r2SCAN+U gives Ba24AlV7O40 in I-4m2 a formation enthalpy of -2.97 eV atom⁻¹. r2SCAN gives V2Te2O9 in Fdd2 a formation enthalpy of -1.82 eV atom⁻¹.